Calculations on antipolar orthorhombic (Pbca) ZrO2 with Ge on 12.5% of the cation sites, with the dopants filling adjacent cation planes in turn, normal to the polar phase's a axis (stress-free, Zr28Ge4O64 cell) with r2SCAN+rVV10 (remark: not checked against measurements) yield a minimum pseudocubic lattice parameter of 5.037 Å, an intermediate edge length of the pseudocubic cell of 5.076 Å and a max(a_pc, b_pc, c_pc) of 5.198 Å.
With r2SCAN, we obtain for tetragonal (P42/nmc) Hf0.5Zr0.5O2 with In on 6.25% of the cation sites and Ta on 6.25% of the cation sites (stress-free, one quasi-random Hf14Zr14In2Ta2O64 cell) (remark: not checked against measurements) a minimum pseudocubic lattice parameter of 5.076 Å, an intermediate edge length of the pseudocubic cell of 5.081 Å and a max(a_pc, b_pc, c_pc) of 5.231 Å.
Calculations on the P21/c monoclinic phase of ZrO2 with La dopants at 6.25% of cation sites and charge-neutralizing O vacancies at 1.56% of sites (coherent with the (111) plane of the polar phase at +1% biaxial strain, in its own most stable orientation, one SQS supercell (Zr30La2O63)) with LDA (remark: not checked against measurements) yield a minimum pseudocubic lattice parameter of 4.941 Å, an intermediate edge length of the pseudocubic cell of 5.077 Å and a max(a_pc, b_pc, c_pc) of 5.296 Å.
Calculations on Al/Ta co-doped tetragonal HfO2 (P42/nmc) with 3.12% Al and 3.12% Ta on the cation sites (fully relaxed Hf30AlTaO64 supercell, one special quasi-random structure) with HSE06 (remark: not checked against measurements; the tetragonal cell is distorted, and is tetragonal only on average) yield a minimum pseudocubic lattice parameter of 5.061 Å, an intermediate edge length of the pseudocubic cell of 5.091 Å and a max(a_pc, b_pc, c_pc) of 5.242 Å.